| crystal | symmetry | functional | remark | result |
|---|---|---|---|---|
| RbF<sub>2</sub> | No. 139 | GGA-PBEsol | - | softest optical mode frequency at q = 0 (negative if unstable) 90.24 1/cm |
| PtMnZr | No. 129 | MS1 | not the ground state | calculated energy band gap 0.0 eV |